Si$_{0.5}$Ge$_{0.5}$(100)-(2×1) with one Cl per dimer atom, etch step (*Si)SiCl3 + Cl(g) → *Si• + SiCl4(g) (Cl• breaking the last Si-Si back bond; once the site has reacted with 2 Cl2), 1.22 nm² surface cell by r²SCAN+rVV10 (remark: this method missed its lab check on barriers; includes the strain of a crowded layer; one random arrangement of the alloy; semilocal DFT tends to lower or remove radicals' barriers) → activation energy E$_{a}$, referenced to the adsorbed state 0.46 eV
hydroxylated (101) surface of α-cristobalite SiO$_{2}$, 4.9 OH nm⁻², all single silanols, reaction Hf-O-H* + GaMe3 → Hf-O-GaMe2* + CH4 (next cycle's ligand exchange; following O-H* + HfCl4 → O-HfCl3* + HCl and then O-HfCl3* + H2O → O-HfCl2(OH)* + HCl and then O-HfCl2(OH)* + H2O → O-HfCl(OH)2* + HCl and then O-HfCl(OH)2* + H2O → O-Hf(OH)3* + HCl; the grafted Hf is bonded to one O and one OH of the surface), 1.63 nm² surface cell by rev-vdW-DF2//r²SCAN+rVV10 (remark: r2SCAN+rVV10 missed its lab check on barriers) → E$_{a}$ (relative to the adsorbed state) 0.69 eV, relative energy of the transition state (zero = separated reactants) 0.00 eV, reverse activation energy from the adsorbed products 1.43 eV, overall reaction barrier, maximum energy rise from any state to a subsequent state, including product desorption 0.69 eV
LiF (100), ligand transfer F* + Al(CH3)3 → CH3* + AlF(CH3)2, which hands CH3 to a top Li atom (originally bonded to 5 F), 1.18 nm² surface cell by r²SCAN+rVV10 (remark: this method missed its lab check on barriers; a lower path may exist; no saddle was found; the ligand ends on another atom) → activation energy E$_{a}$, referenced to the adsorbed state 2.71 eV
amorphous Si3N4 with 4.3 NH2 and 4.3 NH per nm², reaction N-H* + Mo(cht)(CO)3 → N-Mo(CO)3(cht·H)* (Mo(cht)(CO)3 = tricarbonyl(cycloheptatriene)molybdenum), 1.16 nm² cell by optB88-vdW//r²SCAN+rVV10 (remark: r2SCAN+rVV10 missed its lab check on barriers; a higher saddle may lie on the way; a lower path may exist; its edge-sharing tetrahedra may be unusually reactive; one patch of a glass that a learned potential made; the slab has a lower form) → activation energy E$_{a}$ referenced to the adsorbed state 1.67 eV, ΔE$_{TS}$ (vs. separated reactants) 0.67 eV
Si(111), with one H on each top Si atom, etch step (*Si)GeHF2 + HF(g) + H2O(g) → *SiH + GeHF3(g) + H2O(g) (HF breaking the last Ge-Si back bond, with H2O as the proton's relay), 1.15 nm² cell by HSE06-D3(BJ)//r²SCAN+rVV10 with a ωB97M-V cluster correction (remark: r2SCAN+rVV10 missed its lab check on barriers) → forward barrier from the adsorbed state 2.08 eV, transition state energy E$_{TS}$ referenced to the free reactants 1.24 eV, reverse activation energy relative to the adsorbed products 1.69 eV
amorphous Al2O3 with 7.2 OH per nm², reaction PhCOOH → C7H5O2* + H* (by O-H scission; PhCOOH = benzoic acid), 1.11 nm² cell by HSE06-D3(BJ)//r²SCAN+rVV10 (remark: r2SCAN+rVV10 missed its lab check on barriers; includes a surface proton's move; one patch of a glass that a learned potential made; other bonds change too; the slab has a lower form) → activation energy E$_{a}$ referenced to the adsorbed state 0.33 eV
Ge(100)-(2×1):Cl with one Cl on each dimer atom, etch step (*Ge)2(*GeCl)GeCl + HCl(g) → (*Ge)(*GeCl)GeCl2 + *GeH (HCl breaking the Ge-Ge back bond), 1.28 nm² surface cell by RPBE//r²SCAN+rVV10 (remark: r2SCAN+rVV10 missed its lab check on barriers) → activation energy E$_{a}$, referenced to the adsorbed state 2.09 eV, apparent activation barrier relative to the separated reactants 2.15 eV, E$_{b}$,rev 1.09 eV, effective barrier, defined as the largest rise from any state to a later state 2.15 eV
clean TiN(100), reaction benzotriazole → C6H4N3* + H* (by N-H scission, with the H going to the surface's N), 1.16 nm² supercell by optB88-vdW//r²SCAN+rVV10 (remark: r2SCAN+rVV10 missed its lab check on barriers) → activation energy E$_{a}$ referenced to the adsorbed state 0.56 eV, ΔE$_{TS}$ (vs. separated reactants) -0.97 eV
aminated monoclinic HfO$_{2}$(001) with bridging NH$_{2}$ at 3.8 per nm² and bridging OH at 3.8 per nm², etch step *Hf + *NH2 + HCl(g) + H2O(g) → *Hf-Cl + H2O(g) + NH3(g) (HCl turning NH2 into NH3, with H2O as the proton's relay), 1.06 nm² surface cell by ωB97M-V//r²SCAN+rVV10 (remark: not checked against measurements; a barrierless path may exist; a lower path may exist; the barrier may be largely the molecule's release from another site; the surface is metastable, as it has a lower form) → activation energy E$_{a}$, referenced to the adsorbed state 0.56 eV, apparent activation barrier relative to the separated reactants -0.59 eV, reverse activation energy from the adsorbed products 1.23 eV
ZnO(10$\bar{1}$0) (wurtzite, P6_3mc, clean surface), etch step CH3Cl(g) → CH3 (on 1 O) + Cl (on 2 Zn) (CH3Cl breaking its C-Cl bond), 1.34 nm² surface cell by HSE06-D3(BJ)//r²SCAN+rVV10 (remark: not checked against measurements) → forward barrier from the adsorbed state 1.39 eV, transition state energy E$_{TS}$ referenced to the free reactants 0.65 eV, E$_{a}$ (reverse) 2.24 eV
amorphous WO3 with 4.1 OH per nm² (a model of tungsten's native oxide), reaction BuPO3H2 → O2P(OH)Bu* + H* (by O-H scission; BuPO3H2 = butylphosphonic acid), 1.46 nm² cell by HSE06-D3(BJ)//r²SCAN+rVV10 (remark: r2SCAN+rVV10 missed its lab check on barriers; a lower path may exist; one patch of a glass that a learned potential made) → activation energy E$_{a}$ referenced to the adsorbed state 0.40 eV, ΔE$_{TS}$ (vs. separated reactants) -1.22 eV
a-Si:H with 10 at.% H (H$_{12}$Si$_{108}$ model), reaction Si-Si + H2O → Si-OH + H-Si of one molecule with one Si-Si bond, at the bond with the lowest-energy activated complex found by r²SCAN+rVV10 (remark: barely checked against measurements; a learned potential made the glass; probably about 0.2 eV too low, to judge by coupled cluster on molecules) → E$_{act}$ with respect to the molecule's most favorable state next to the bond 1.11 eV